| formula | space group | case | theory | calculated widest gap near the Fermi level [eV] | calculated gap between filled and empty levels [eV] |
|---|---|---|---|---|---|
| NaBiF6 | R-3 | Li substituting for Na, 1 in 4 | PBEsol+D3(BJ) | 5.272 | 2.903 |